Simulation summary

alpha-quartz silicon(IV) oxide, O-site F complexed with O-site F, C1 geometry, q = 0 by HSE06 at r²SCAN's lattice (remark: the structure may be metastable in r2SCAN) -> defect bond length d_F-Si (shortest) 1.572 Å, defect bond length d_F-Si (2nd shortest) 1.593 Å
reactant complex of the gas-phase reaction Hf(N(CH3)2)3Cp + cyclo[OSiH2OSiH2] → Hf(OSiH2OSiH2N(CH3)2)(N(CH3)2)2Cp, singlet; second reactant: a molecular model of a siloxane ring of two Si; surface modeled: silica by ωB97X-D3(BJ) -> entropy change from the isolated reactants at 298 K and 1 bar -212.7 J/(mol K), hafnium–silicon interatomic distance for the additional bond joining the reactants 3.06 Å, Mayer bond order of the additional Hf–Si bond between the two reactants 0.17, hafnium–hydrogen interatomic distance for the additional bond joining the reactants 2.03 Å, Mayer bond order of the additional Hf–H bond between the two reactants 0.37, net Hirshfeld charge on the first reactant moiety 0.28 e
W at the Σ17 (530)[001] symmetric tilt grain boundary in bcc Mo, one solute atom per 0.87 nm² by r²SCAN (remark: not checked against measurements) -> E_seg^FS (substitutional site in bulk Mo → most stable site on either fracture surface, negative = bound) 0.01 eV
F on O's site in amorphous In-Ga-Zn oxide (In:Ga:Zn = 2:2:1), charge +1, as a fluoride ion, with F bonded to In at 2.15 Å, In at 2.23 Å, In at 2.28 Å by r²SCAN (remark: a learned potential made the glass) -> highest harmonic vibrational frequency of the defect atoms (host fixed) 384 cm⁻¹, Bader charge of that F -0.80 e
OH-terminated amorphous HfO2 (6.7 OH nm⁻²), reaction pyrrole → NC4H4* + H* (by N-H scission), in-plane cell area 1.19 nm², pressure of the gas 10 Pa by transition-state theory on HSE06-D3(BJ)//r²SCAN+rVV10 (remark: r2SCAN+rVV10 missed its lab check on sticking probabilities; a higher saddle may lie on the way; an approximate top, which may be no true saddle; one patch of a glass that a learned potential made; the product can fall back, so it assumes a further step that takes 1 s; with estimated vibrations) -> base-10 logarithm of the per-site net rate in s⁻¹ at 150 °C, assuming no competing reactions -4.2, base-10 logarithm of the per-site net rate in s⁻¹ at 250 °C, assuming no competing reactions -5.9, base-10 logarithm of the per-site net rate in s⁻¹ at 350 °C, assuming no competing reactions -7.0, base-10 logarithm of the per-site net rate in s⁻¹ at 450 °C, assuming no competing reactions -7.8
aqueous H2O2/H3O⁺ oxidation of the Ga-P bond in the GaP model cluster Ga(OH)2(H2O)-PH2, 3 additional explicit water molecules, 1 M preassociated etchant, stepwise oxidation by ωB97M-V/C-PCM//B3LYP-D4 (remark: this method missed its lab check; the change with temperature is unreliable; probably too high, as this functional overestimates saddles with a long O-O bond; the metal has fewer neighbors than in many solids, so may react far more easily than its film; the metal may hold too few waters; ωB97M-V's barriers on metals are below measured ones) -> log10(k_Eyring/s⁻¹) per bond at 80 °C with 1 mol/L pre-associated etchant -1.9
β-Si3N4(0001) with 6.0 OH and 6.0 NH per nm², reaction N-H* + RuO4 → N-RuO3(OH)*, 1.50 nm² cell by r²SCAN+rVV10 (remark: the slab has a lower form) -> H–O bond length of the newly formed bond in the product 0.97 Å, Ru–N bond length of the newly formed bond in the product 2.17 Å
gallium monoarsenide, As-site O complexed with a vacant Ga site, charge 0, spin 1, about Cs symmetry, nucleus: As with 4 Ga at 2.45 to 2.47 Å, 4.09 Å from the atom with the most spin, mean of 2 alike by PBEsol on HSE06 geometries -> quadrupole coupling constant e²qQ/h of ⁷⁵As 6.76 MHz, local spin population from Voronoi analysis 0.038 electrons